Calculations on monoclinic Si$_{5}$C$_{3}$Ge$_{2}$ (space group Cm, monoclinic) ([001] axis strained uniaxially by +1.2%) with DFT (PBEsol) yield a density of states N(E) averaged over approximately E$_{F}$ ± 0.2 eV of 0.191 states/eV per atom and a tension-positive uniaxial stress of 2.679 GPa.
Calculations on MAX-phase Nb$_{2}$CGe with LDA (VWN) yield a density of states N(E) averaged over approximately E$_{F}$ ± 0.2 eV of 0.366 states/eV per atom.
With DFT (r2SCAN), we obtain for fluorite-type CoSi2 (space group Fm-3m) (-1.5% biaxial strain in the (111) plane, other dimensions held) a mean nearest-neighbour distance of 2.275 Å, a shortest center-to-vertex distance in the Co coordination polyhedron of 2.275 Å and a longest Co bond length in the first coordination shell of 2.287 Å.
Calculations on tetragonal ZrSc$_{2}$BaO$_{6}$ (space group I$\bar{4}$2m, tetragonal) with SevenNet-l3i5 (machine-learned potential) yield an average volume per atom of 13.3 Å³ per atom.
With MACE-MPA-0 (machine-learned potential), we obtain for rhombohedral NbZrO$_{4}$ (space group R$\bar{3}$m, rhombohedral) an elastic modulus C$_{44}$ of 139.8 GPa, a ν$_{VRH}$ of 0.355, a polycrystalline longitudinal elastic wave velocity v$_{l}$ of 7.704 km s⁻¹, an aggregate shear-wave velocity V$_{S}$ of 3.652 km s⁻¹ and a Debye temperature (elastic) of 550.1 K.
With DFT (PBE), we obtain for tetragonal NbAlO$_{4}$ (space group P$\bar{4}$2$_{1}$m, tetragonal) (remark: doubtful: it includes the strain energy of another functional's geometry) a formation energy per atom of -2.67 eV atom⁻¹.
Calculations on tetragonal SnTi$_{2}$Pb$_{3}$O$_{9}$ (space group P4/mmm, tetragonal) with MACE-MPA-0 (machine-learned potential) yield an average volume per atom of 13.0 Å³ per atom.
With DFT (PBEsol), we obtain for tetragonal ordered CdSe$_{0.4}$Te$_{0.6}$ (space group I$\bar{4}$m2, tetragonal) (under 3 GPa) an average volume per atom of 30.2 Å³ per atom.